{"compound": "YInN₂", "space_group": "P3m1, no. 156", "method": "DFT-r2SCAN", "density ρ [g/cm3]": 7.054, "nearest-neighbor distance averaged over all atoms [angstrom]": 2.383, "cell length a [angstrom]": 3.409, "cell length c [angstrom]": 16.26}
{"compound": "AuIn₄", "space_group": "I4/mmm, no. 139", "method": "DFT-PBE", "density ρ [g/cm3]": 8.668, "nearest-neighbor distance averaged over all atoms [angstrom]": 3.158, "cell length a [angstrom]": 3.449, "cell length c [angstrom]": 21.13, "mean Au-site bond distance (CN = 8) [angstrom]": 3.008}
{"compound": "HfNiSi₄", "space_group": "R3̄m, no. 166", "method": "DFT-PBEsol", "density ρ [g/cm3]": 6.347, "nearest-neighbor distance averaged over all atoms [angstrom]": 2.369, "cell length a [angstrom]": 3.670, "cell length c [angstrom]": 23.52, "mean Hf-site bond distance (CN = 8) [angstrom]": 2.734}
{"compound": "PbGe", "space_group": "P6₃/mmc, no. 194", "method": "DFT-PBEsol", "density ρ [g/cm3]": 9.129, "nearest-neighbor distance averaged over all atoms [angstrom]": 2.971, "cell length a [angstrom]": 3.883, "cell length c [angstrom]": 7.797, "shortest Pb nearest-neighbor distance [angstrom]": 2.971}
{"compound": "NiSi₂", "space_group": "Fm3̄m, no. 225", "measured": "density = 4.83 g/cm³, a = 5.407 Å (bulk)", "method": "DFT-PBEsol", "density ρ [g/cm3]": 4.870, "nearest-neighbor distance averaged over all atoms [angstrom]": 2.334, "cell length a [angstrom]": 5.391, "mean Ni-site bond distance (CN = 8) [angstrom]": 2.334}
{"compound": "Ta5Ge3", "space_group": "I4/mcm", "measured": "a = 6.6, c = 12.01 Å (α, tetragonal)", "method": "DFT-PBEsol", "density ρ [g/cm3]": 14.34, "nearest-neighbor distance averaged over all atoms [angstrom]": 2.639, "cell length a [angstrom]": 10.07, "cell length c [angstrom]": 5.132, "average distance from the Ta site to the atoms in its nearest-neighbour shell [angstrom]": 2.859}
{"compound": "MoSSe", "space_group": "P3̄m1, no. 164", "method": "PBE+D3(BJ)", "density ρ [g/cm3]": 6.200, "nearest-neighbor distance averaged over all atoms [angstrom]": 2.444, "cell length a [angstrom]": 3.212, "cell length c [angstrom]": 12.41, "mean Mo-site bond distance (CN = 6) [angstrom]": 2.464}
{"compound": "MgHgSeTe", "space_group": "Pmm2", "method": "DFT-PBEsol", "density ρ [g/cm3]": 5.855, "nearest-neighbor distance averaged over all atoms [angstrom]": 2.661, "cell length a [angstrom]": 4.448, "unit-cell parameter b [angstrom]": 4.475, "cell length c [angstrom]": 6.148, "mean Hg-site bond distance (CN = 4) [angstrom]": 2.744}
{"compound": "Hf₂V", "space_group": "P3̄m1, no. 164", "method": "DFT-PBE", "density ρ [g/cm3]": 11.39, "nearest-neighbor distance averaged over all atoms [angstrom]": 2.810, "cell length a [angstrom]": 3.150, "cell length c [angstrom]": 13.84, "mean V-site bond distance (CN = 12) [angstrom]": 2.906}
{"compound": "MgH₄As₂O₈", "space_group": "P1̄, no. 2", "method": "DFT-PBE", "density ρ [g/cm3]": 2.739, "nearest-neighbor distance averaged over all atoms [angstrom]": 1.349, "cell length a [angstrom]": 5.536, "unit-cell parameter b [angstrom]": 8.446, "cell length c [angstrom]": 9.086, "mean Mg-site bond distance (CN = 8) [angstrom]": 2.497}
{"compound": "RuCoPd₂Si₈", "space_group": "P2/m, no. 10", "method": "DFT (LDA)", "density ρ [g/cm3]": 5.761, "nearest-neighbor distance averaged over all atoms [angstrom]": 2.337, "cell length a [angstrom]": 6.847, "unit-cell parameter b [angstrom]": 3.887, "cell length c [angstrom]": 6.897, "β (conventional cell) [°]": 110.2}
{"compound": "Pb₃Si", "space_group": "P3m1, no. 156", "method": "DFT-PBEsol", "density ρ [g/cm3]": 7.738, "nearest-neighbor distance averaged over all atoms [angstrom]": 2.753, "cell length a [angstrom]": 4.525, "mean Pb-site bond distance (CN = 4) [angstrom]": 2.881}
{"compound": "ordered Mg₀.₅Cd₀.₅Co₂O₄", "space_group": "F4̄3m, no. 216", "system": "(110) plane strained biaxially by -0.75%", "method": "DFT-PBE", "density ρ [g/cm3]": 5.830, "nearest-neighbor distance averaged over all atoms [angstrom]": 1.944, "minimum distance from Mg to its nearest neighbors [angstrom]": 2.004, "longest Mg–X distance (X = first-shell neighbor) [angstrom]": 2.015, "relative change in the (110) interplanar spacing [%]": 0.742}
{"compound": "Sb₂Pb₂O₇", "space_group": "Fd3̄m, no. 227", "system": "[110] axis strained uniaxially by +1%", "method": "DFT-PBE", "density ρ [g/cm3]": 7.944, "nearest-neighbor distance averaged over all atoms [angstrom]": 2.132, "minimum distance from Pb to its nearest neighbors [angstrom]": 2.285, "longest Pb–X distance (X = first-shell neighbor) [angstrom]": 2.429, "mean lateral strain ε_lat [%]": -0.204}
{"compound": "Co", "space_group": "Fm-3m", "measured": "density = 8.72 g/cm³ (beta, fcc, x-ray), a = 3.55 Å (fcc, 298 K)", "method": "DFT-PBE", "density ρ [g/cm3]": 9.012, "nearest-neighbor distance averaged over all atoms [angstrom]": 2.486, "cell length a [angstrom]": 3.515, "mean Co-site bond distance (CN = 12) [angstrom]": 2.486}
{"compound": "Ga₂InB₃P₆", "space_group": "P3m1, no. 156", "method": "rev-vdW-DF2", "density ρ [g/cm3]": 3.912, "nearest-neighbor distance averaged over all atoms [angstrom]": 2.197, "cell length a [angstrom]": 3.328, "cell length c [angstrom]": 20.92, "mean In-site bond distance (CN = 6) [angstrom]": 2.710}
{"compound": "CsAu₂Cl₃", "space_group": "Cmcm, no. 63", "method": "DFT-PBE", "density ρ [g/cm3]": 5.240, "nearest-neighbor distance averaged over all atoms [angstrom]": 2.704, "cell length a [angstrom]": 10.25, "unit-cell parameter b [angstrom]": 13.79, "cell length c [angstrom]": 5.675, "average distance from the Cl site to the atoms in its nearest-neighbour shell [angstrom]": 2.814}
{"compound": "Co₃Pt₃Cu₂", "space_group": "R3m, no. 160", "method": "DFT-PBE", "density ρ [g/cm3]": 13.86, "nearest-neighbor distance averaged over all atoms [angstrom]": 2.567, "cell length a [angstrom]": 2.681, "cell length c [angstrom]": 51.35, "mean Cu-site bond distance (CN = 12) [angstrom]": 2.632}
{"compound": "LuTaO₄", "space_group": "Pc, no. 7", "measured": "LuTaO4 (phase not stated): density = 9.75 g/cm³", "method": "DFT-r2SCAN", "density ρ [g/cm3]": 9.527, "nearest-neighbor distance averaged over all atoms [angstrom]": 1.958, "cell length a [angstrom]": 5.178, "unit-cell parameter b [angstrom]": 5.109, "cell length c [angstrom]": 5.556, "β (conventional cell) [°]": 95.17}
{"compound": "InAsS₂", "space_group": "P6̄m2, no. 187", "method": "DFT-PBEsol", "density ρ [g/cm3]": 4.835, "nearest-neighbor distance averaged over all atoms [angstrom]": 2.582, "cell length a [angstrom]": 3.427, "cell length c [angstrom]": 8.570, "mean As-site bond distance (CN = 6) [angstrom]": 2.552}
{"compound": "ordered ZrVGe₀.₅Si₀.₅", "space_group": "P4mm, no. 99", "method": "DFT-PBEsol", "density ρ [g/cm3]": 6.585, "nearest-neighbor distance averaged over all atoms [angstrom]": 2.603, "cell length a [angstrom]": 3.667, "cell length c [angstrom]": 7.222, "average distance from the Zr site to the atoms in its nearest-neighbour shell [angstrom]": 2.953}
{"compound": "TaAs", "space_group": "P63/mmc", "method": "DFT-PBEsol", "density ρ [g/cm3]": 12.50, "nearest-neighbor distance averaged over all atoms [angstrom]": 2.610, "cell length a [angstrom]": 3.342, "cell length c [angstrom]": 7.029, "shortest Ta nearest-neighbor distance [angstrom]": 2.610}
{"compound": "RuFe₂Pd", "space_group": "P4/mmm, no. 123", "method": "DFT-PBE", "remark": "not the ground state", "density ρ [g/cm3]": 9.671, "nearest-neighbor distance averaged over all atoms [angstrom]": 2.590, "cell length a [angstrom]": 3.015, "cell length c [angstrom]": 6.031, "mean Pd-site bond distance (CN = 14) [angstrom]": 2.809}
{"compound": "Fe₂CoPd", "space_group": "Amm2, no. 38", "method": "DFT-PBE", "density ρ [g/cm3]": 9.038, "nearest-neighbor distance averaged over all atoms [angstrom]": 2.511, "cell length a [angstrom]": 6.947, "unit-cell parameter b [angstrom]": 3.852, "cell length c [angstrom]": 11.41, "mean Pd-site bond distance (CN = 12) [angstrom]": 2.651}